Computed values

compound & system & method & remark & thermochemical threshold at 0 K [eV] \\
\hline
the gas-phase dissociative ionization e⁻ + BMe3(OMe2) → BMe3 + Me2O⁺ + 2 e⁻ & - & r²SCAN-D4//ωB97X-D3(BJ) & not checked against measurements & 9.61 \\
the gas-phase dissociative electron attachment e⁻ + CuF(hfac) → Cu(hfac) + F⁻ & hfac: hexafluoroacetylacetonato & r²SCAN-D4//ωB97X-D3(BJ) & not checked against measurements & 0.78 \\
the gas-phase dissociative ionization e⁻ + TeH(OtBu) → TeH + OtBu⁺ (rearranged) + 2 e⁻ & - & ωB97M-V//ωB97X-D3(BJ) & not checked against measurements & 7.86 \\
gas-phase ion-pair formation e⁻ + CoCp(chd) → CoCp⁻ + chd⁺ + e⁻ & chd: 1,3-cyclohexadiene & B2GP-PLYP-D3(BJ)//ωB97X-D3(BJ) & not checked against measurements; the double hybrid and the other functionals disagree; a structure keeps a stray imaginary mode & 10.74 \\
gas-phase dissociative ionization e⁻ + Te(NH2)(NEt2) → Te(NH2)⁺ + NEt2 + 2 e⁻ & - & PBE0-D3(BJ)//ωB97X-D3(BJ) & not checked against measurements; a ground state's spin is unsure & 9.84 \\
gas-phase dissociative electron attachment e⁻ + TeH(NEt2) → TeH + NEt2⁻ & - & CCSD(T)//ωB97X-D3(BJ) & not checked against measurements & 0.94 \\
gas-phase dissociative ionization e⁻ + NbF4(OiPr) → NbF4⁺ + OiPr + 2 e⁻ & - & ωB97M-V//ωB97X-D3(BJ) & not checked against measurements & 12.21 \\
gas-phase dissociative electron attachment e⁻ + NbF5(NMe3) → NbF4(NMe3) + F⁻ & - & r²SCAN-D4//ωB97X-D3(BJ) & not checked against measurements & 2.34 \\
the gas-phase dissociative ionization e⁻ + GeH(OMe)3 → Ge(OMe)3 + H⁺ + 2 e⁻ & - & CCSD(T)//ωB97X-D3(BJ) & not checked against measurements & 17.18 \\
gas-phase dissociative ionization e⁻ + Ta(vinyl)Cl4 → Ta(vinyl)Cl3⁺ + Cl + 2 e⁻ & - & CCSD(T)//ωB97X-D3(BJ) & not checked against measurements & 10.57 \\
the gas-phase dissociative ionization e⁻ + Cr(C6H6)(CO)2 → Cr(CO)2 + C6H6⁺ + 2 e⁻ & - & B2GP-PLYP-D3(BJ)//ωB97X-D3(BJ) & not checked against measurements; a ground state's spin is unsure; spin-contaminated & 11.42 \\
gas-phase dissociative electron attachment e⁻ + AsMe2(OiPr) → AsMe2 + OiPr⁻ & - & ωB97M-V//ωB97X-D3(BJ) & not checked against measurements & 1.38 \\
the gas-phase dissociative ionization e⁻ + BMe3(PMe3) → BMe3⁺ + PMe3 + 2 e⁻ & - & r²SCAN-D4//ωB97X-D3(BJ) & not checked against measurements & 10.22 \\
Cr(CO)$_4$⁻ formation through loss of neutral N$_2$ in DEA to gaseous Cr(CO)$_4$(N$_2$) & - & PBE0-D3(BJ)//ωB97X-D3(BJ) & not checked against measurements & -0.85 \\
gas-phase dissociative electron attachment e⁻ + CrCp(OH) → Cr(OH) + Cp⁻ & - & B2GP-PLYP-D3(BJ)//ωB97X-D3(BJ) & not checked against measurements & 1.55 \\
the gas-phase dissociative ionization e⁻ + Mg(OH)(hfac) → Mg(OH)⁺ + hfac + 2 e⁻ & hfac: hexafluoroacetylacetonato & ωB97M-V//ωB97X-D3(BJ) & not checked against measurements & 12.74 \\